r2SCAN+rVV10 run on P-3m1 Ti2O(0001) on R-3c Fe2O3(0001) finished: minimum interfacial distance = 1.95 Å, potential step due to the interface dipole = 1.35 eV
r2SCAN+rVV10 run on Pm-3m VIr3(111) on Pnma SnSe(100) finished: minimum interfacial distance = 2.58 Å, potential step due to the interface dipole = 1.54 eV
r2SCAN+rVV10 run on I41/amd YSi2(001) on Pm-3m CsCl(110) finished: minimum interfacial distance = 3.26 Å, potential step due to the interface dipole = 0.81 eV
r2SCAN+rVV10 run on cubic TmMg(110)/vacancy-ordered double perovskite cesium zirconium chloride (110) finished: minimum interfacial distance = 2.60 Å, potential step due to the interface dipole = 0.35 eV
r2SCAN+rVV10 run on hexagonal Sc5Si3(0001)/tetragonal potassium tetrachloroplatinate (100) finished: minimum interfacial distance = 2.49 Å, potential step due to the interface dipole = 0.21 eV
r2SCAN+rVV10 run on cubic Ba3SnO(110)/tetragonal zinc tin phosphide (110) finished: minimum interfacial distance = 2.83 Å, potential step due to the interface dipole = -2.77 eV
r2SCAN+rVV10 run on P21212 Pd7Se4(100) on R-3 BaSnF6(10-10) finished: minimum interfacial distance = 2.37 Å
r2SCAN+rVV10 run on hexagonal zirconium(10-10)/trigonal selenium(10-10) finished: minimum interfacial distance = 2.47 Å, potential step due to the interface dipole = -1.44 eV
r2SCAN+rVV10 run on tetragonal Hf3Ge(100)/hexagonal zinc oxide (11-20) finished: minimum interfacial distance = 1.95 Å, potential step due to the interface dipole = -1.01 eV
r2SCAN+rVV10 run on orthorhombic cobalt monoboride (001)/rhombohedral alumina(01-12) finished: minimum interfacial distance = 1.44 Å, potential step due to the interface dipole = 0.98 eV
r2SCAN+rVV10 run on tetragonal chromium dioxide (100)/tetragonal tin(IV) fluoride (001) finished: minimum interfacial distance = 1.89 Å, potential step due to the interface dipole = -2.81 eV
r2SCAN+rVV10 run on Pnma PtSi(100) on P21/c NdPO4(001) finished: minimum interfacial distance = 1.72 Å, potential step due to the interface dipole = 0.72 eV
r2SCAN+rVV10 run on cubic Pd3Sn(100)/tetragonal CZTSe(100) finished: minimum interfacial distance = 2.44 Å, potential step due to the interface dipole = 0.18 eV
r2SCAN+rVV10 run on hexagonal chromium aluminum carbide (0001)/rhombohedral germanium telluride (11-20) finished: minimum interfacial distance = 2.30 Å, potential step due to the interface dipole = 0.44 eV
r2SCAN+rVV10 run on Im-3m W(100) on P43212 Y2Ge2O7(001) finished: minimum interfacial distance = 1.83 Å
r2SCAN+rVV10 run on monoclinic Ni3Sn4(100)/rhombohedral yttrium oxyfluoride (0001) finished: minimum interfacial distance = 2.02 Å, potential step due to the interface dipole = 0.77 eV
r2SCAN+rVV10 run on I4/mmm Mn3Ga(001) on P-4m2 InGaP2(100) [zincblende (110)] finished: minimum interfacial distance = 2.34 Å, potential step due to the interface dipole = -0.51 eV
r2SCAN+rVV10 run on tetragonal tantalum dioxide (100)/rhombohedral copper gallium oxide (11-20) finished: minimum interfacial distance = 1.82 Å, potential step due to the interface dipole = 0.87 eV
r2SCAN+rVV10 run on cubic vanadium nitride (100)/tetragonal copper aluminum disulfide (110) finished: minimum interfacial distance = 1.91 Å, potential step due to the interface dipole = -1.39 eV
r2SCAN+rVV10 run on orthorhombic ZrPtGe(001)/silicon carbide (110) [F-43m] finished: minimum interfacial distance = 2.05 Å, potential step due to the interface dipole = -0.60 eV
r2SCAN+rVV10 run on tetragonal hafnium oxide (100)/hexagonal chromium disilicide (10-10) finished: minimum interfacial distance = 1.76 Å
r2SCAN+rVV10 run on D03 triiron silicide (111)/cubic barium selenide (100) finished: minimum interfacial distance = 2.46 Å, potential step due to the interface dipole = 1.53 eV
r2SCAN+rVV10 run on hexagonal tantalum disilicide (0001)/cubic lithium selenide (111) finished: minimum interfacial distance = 2.52 Å, potential step due to the interface dipole = 1.83 eV
r2SCAN+rVV10 run on orthorhombic platinum monogermanide (001)/tetragonal SrTiN2(001) finished: minimum interfacial distance = 1.92 Å, potential step due to the interface dipole = 3.22 eV
r2SCAN+rVV10 run on I4/mmm HfH2(101) on R-3m YOF(0001) finished: minimum interfacial distance = 2.29 Å, potential step due to the interface dipole = 1.10 eV
r2SCAN+rVV10 run on Cmcm ScSi(111) on Pa-3 ZnSe2(110) finished: minimum interfacial distance = 2.30 Å, potential step due to the interface dipole = -0.32 eV
r2SCAN+rVV10 run on monoclinic Sr2Ru3O10(10-1)/rhombohedral NaInS2(10-14) finished: minimum interfacial distance = 1.66 Å, potential step due to the interface dipole = 0.98 eV
r2SCAN+rVV10 run on fcc rhodium(110)/rhombohedral bismuth ferrite (11-20) finished: minimum interfacial distance = 1.94 Å, potential step due to the interface dipole = -0.55 eV
r2SCAN+rVV10 run on cubic MgAu(110)/hexagonal aluminum nitride (10-10) finished: minimum interfacial distance = 2.14 Å, potential step due to the interface dipole = -0.12 eV
r2SCAN+rVV10 run on fcc nickel(110)/tetragonal AlInAs2(100) [zincblende (110)] finished: minimum interfacial distance = 2.35 Å, potential step due to the interface dipole = -0.21 eV
r2SCAN+rVV10 run on cubic iridium(110)/tetragonal copper(I) sulfide (102) finished: minimum interfacial distance = 2.38 Å, potential step due to the interface dipole = 0.13 eV
r2SCAN+rVV10 run on monoclinic Pt5Se4(001)/orthorhombic strontium stannate (001) finished: minimum interfacial distance = 2.14 Å, potential step due to the interface dipole = 0.78 eV